{"compound": "α-GeSe", "space_group": "Pnma", "method": "r2SCAN+rVV10", "magnetic moment [μ_B/atom]": 0.00}
{"compound": "Zn2SrN2", "space_group": "P-3m1", "method": "Meep, on r2SCAN with the gap of HSE06", "extinction ratio of the wire-grid polariser at a wavelength of 193 nm [dB]": 31.3, "TM transmittance of the wire-grid polarizer at 193 nm [%]": 28}
{"compound": "Be2GeO4", "space_group": "I-42m", "method": "r2SCAN", "volume per atom [Å³/atom]": 9.1}
{"compound": "FeTe2", "space_group": "Pa-3", "method": "r2SCAN+rVV10", "formation energy [eV atom⁻¹]": -0.06, "experimental value": "FeTe2 (ε, Pnnm): formation enthalpy = -17.3 kcal/mol (298 K)"}
{"compound": "CdAg2GeS4", "space_group": "Pmn21", "system": "temperature: 900, bands: hse06, carriers: holes, doping: 19", "method": "AMSET without the carriers' screening of phonons (r2SCAN's bands fitted to HSE06's, with spin-orbit coupling)", "p-type Seebeck coefficient S (10¹⁹ cm⁻³, 900 K, AMSET) [μV/K]": 502, "peak thermoelectric power factor (PF) for holes calculated with AMSET at 900 K [μW/(cm K²)]": 6.0, "peak thermoelectric power factor (PF) for holes along the most favorable axis calculated with AMSET at 900 K [μW/(cm K²)]": 10.6, "AMSET p-type PF_best/PF_worst at 900 K and the optimal doping for the best axis": 3.2, "figure of merit zT at 900 K and optimal hole doping, using an assumed value of κ_l": 0.42}
{"compound": "Au2Ag3K", "space_group": "P6/mmm", "method": "r2SCAN", "bulk modulus B_0 [GPa]": 69}
{"compound": "Y4BS3", "space_group": "Pm-3m", "method": "PBEsol", "magnetic moment [μ_B/atom]": 0.00}
{"compound": "NbS2", "space_group": "C2/m", "method": "r2SCAN+rVV10", "volumetric mass density [g/cm3]": 4.46, "energy above the convex hull of competing phases [meV/atom]": 38, "atomisation energy per atom [eV atom⁻¹]": 5.47, "density of states at the Fermi energy [per eV per atom]": 0.41, "experimental value": "NbS2 (phase not stated): cohesive energy = 5.68 eV per atom; NbS2 (rhombohedral, R3m): density = 4.4 g/cm³ (298 K)"}
{"compound": "AlGaN2", "space_group": "P3m1", "method": "r2SCAN", "volume per atom [Å³/atom]": 10.9}
{"compound": "PbCs2Ge", "space_group": "R3", "method": "HSE06", "theoretical VBM–CBM gap [eV]": 1.49}
{"compound": "Ir2Rh4Pt3Ni3O18", "space_group": "Pbam", "method": "r2SCAN+U", "volumetric mass density [g/cm3]": 9.35, "energy above the convex hull of competing phases [meV/atom]": 54, "density of states at the Fermi energy [per eV per atom]": 0.43}
{"compound": "Sn4LaCa3", "space_group": "Pmm2", "method": "MS2", "volume per atom [Å³/atom]": 30.9}